Formula & Case & Method & Remark & Defect level (0/-1) measured from the valence band edge of monoclinic HfO$_2$ [eV] \\
\hline
O interstitial near the m-HfO$_2$(001)/a-SiO$_2$ interface & site in a-SiO$_2$ at 5.4 Å from interface no. 2, coordinated by 2 Si in the 0 state and by 2 Si in the -2 state & r²SCAN & one site in one model; a metastable level in HSE06; the defect moves or rebonds away from this site; the same calculation in HSE06 missed its lab check & 1.61 \\